Simulation summary

Crystal  Symmetry  Method  Remark  Energy of mixing from VMoS2Te2 and VMoS2Se2 in the R3m structure [meV/atom]
monoclinic V2Mo2S4Te3Se  Pm, #6  TM  doubtful: it includes the strain energy of another functional's geometry  3.336
monoclinic V2Mo2S4TeSe3  Pm, #6  r2SCAN+D3(BJ)  doubtful: it includes the strain energy of another functional's geometry  3.434